Y₃RhPd₂InSn₂ (space group Cm), neutral native Pd interstitial (Pdᵢ), 27-atom supercell, elemental reference states; MACE-MPA-0 (machine-learned potential) (remark: doubtful: it relaxed to a cell whose proportions differ from the given one's by over 8%); defect formation energy: 1.2 eV